DFT results

formula  system  functional  remark  mean absolute nuclear quadrupole coupling constant C_Q of indium-115 across 14 sites where that atom is indium [MHz]  lower end of the range of ¹¹⁵In C_Q magnitudes at 14 indium sites [MHz]  largest absolute ¹¹⁵In quadrupole coupling constant C_Q among 14 sites where the atom is In [MHz]  site-to-site variation in the absolute ¹¹⁵In quadrupole coupling constant C_Q (1σ, 14 indium sites) [MHz]  absolute value of C_Q(¹¹⁵In), averaged over the 3 sites with 3-fold oxygen coordination [MHz]  absolute value of C_Q(¹¹⁵In), averaged over the 9 sites with 4-fold oxygen coordination [MHz]
amorphous indium gallium zinc oxide with an atomic ratio of In:Ga:Zn = 1:1:2  metal with a share of the trapped electrons at an O vacancy holding one H (charge -1; with two electrons trapped on metals)  r2SCAN meta-GGA  such values missed their lab check, which had only other elements; a learned potential made the glass; most sites may ionize in a larger cell; most sites include a lasting rearrangement of the glass; most sites are probably less stable than at charge +1  284  135  459  102  345  296